DD-PBE0 on HSE06 geometries predicts that a Zn_{Ga}-Cl_{O} pair in beta-gallium sesquioxide (space group No. 12) (charge +1, spin 1/2, on the Ga site with 4 O at a mean 1.84 Å and the O site with 3 Ga at a mean 1.91 Å, about C1 symmetry, nucleus: Cl with 1 Zn at 2.31 Å and 2 Ga at 2.35 to 2.37 Å, part of the defect, 3.18 Å from the atom with the most spin) has a quadrupolar coupling constant C_Q of chlorine-35 of 13.4 MHz and a spin density integrated over the atom's Voronoi cell of 0.004 electrons. r²SCAN ΔSCF on r²SCAN+rVV10 geometries gives a surface O atom (bonded to 3 Hf; 3.9 Å below the adsorbate-free surface's top heavy atom) beside intact adsorbed Ta(NMe2)5 on amorphous HfO2 with 6.7 OH per nm² (coverage 0.84 per nm²) (remark: its lab check passed, but had no case like this; one small patch, and a learned potential made the glass; a bond of the surface opens) an O 1s core-level binding energy (CLBE, from the surface's pre-adsorption vacuum level, aligned to one measured peak) of 534.25 eV, an E_B(O 1s) − E_B(substrate O 1s) of -0.10 eV, an O 1s CLS in the initial-state approximation, relative to the substrate peak of -0.15 eV and a screening component of the substrate-referenced oxygen 1s binding-energy shift of 0.05 eV. LC-ωPBE-D3(BJ)/SMD//B3LYP-D4 gives the water-phase oxidation of Si-Si in the silicon model cluster SiH(OH)2-SiH3 by H2O2 with the F⁻ anion (extra explicit H2O: 3, etchant: 1 M and preassociated, oxidation: multistep) (remark: this method missed its lab check) a Gibbs energy change ΔG for forming the prereaction complex from the separated reactants at 25 °C of 4.4 kJ mol⁻¹, a Gibbs free energy of the first transition state (Si-O bond formation and H transfer) relative to the separated reactants at 25 °C of 58.9 kJ mol⁻¹, a Gibbs free energy of the intermediate (adduct) relative to the separated reactants at 25 °C of 54.0 kJ mol⁻¹, a free energy of the second transition state (formation of the Si-O bond, cleavage of the Si-Si and O-O bonds and 2 hydrogen transfers) with respect to the isolated reactants at 25 °C of 81.6 kJ mol⁻¹ and a ΔG_PC relative to isolated reactants (T = 25 °C) of -529.3 kJ mol⁻¹. r²SCAN+rVV10 on rev-vdW-DF2 geometries gives an ordered monolayer of the carboxylic acid C13H10O2 (R-COOH → RCOO* + H*, R = biphenyl-4-yl, H* on a surface anion) on bare rutile SnO2(110) (remark: not checked against measurements; sensitive to the slab's thickness; a small difference, which magnifies errors; at one density or more, not every molecule is bonded to the surface; at one density or more, protons moved, so the layer isn't quite the equation's product) a ΔE per added molecule (3.11 → 4.66 molecules/nm², ΔE < 0 favorable) of -2.0 eV.